compound  symmetry  case  theory  remark  shortest Al–O separation, defect charge +2 [Å]
α-SnO  P4/nmm, tetragonal  Al<sub>i</sub>  DD-RSH-CAM  this charge state isn't settled  1.83